formula	system	functional	remark	result
AlMe2Cl adsorbed on bare β-Mo2N(001)	coverage 0.69 × 10¹⁴ cm⁻², molecular state	rev-vdW-DF2	the same calculation in r2SCAN+rVV10 missed its lab check; the surface is metastable, as it has a lower form	Ead with ½ E([AlMe2Cl]2) as the gas-phase reference -1.77 eV
atomic S on the Al/Sc-terminated Al3Sc(111) surface	1.1 S atoms/nm², most stable site	BEEF-vdW on rescaled rev-vdW-DF2 geometries	the same calculation in rev-vdW-DF2 missed its lab check on pure metals	E_ads(S) vs. H₂S(g) − H₂(g) (exothermic if < 0) -2.13 eV
one H2 molecule on free-standing pristine monolayer h-BN	-	RPBE-D3(0) on r²SCAN+rVV10 geometries	r2SCAN+rVV10 missed its lab check on the few such cases measured	E(physisorbed system) − E(clean surface) − E(free adsorbate) -0.059 eV
adsorbed H atom on the Cu(111) surface	2.0 H/nm², most stable site	BEEF-vdW on rescaled rev-vdW-DF2 geometries	the same calculation in rev-vdW-DF2 missed its lab check on pure metals	E_ads(H) vs. ½ H₂(g) (exothermic if < 0) -0.01 eV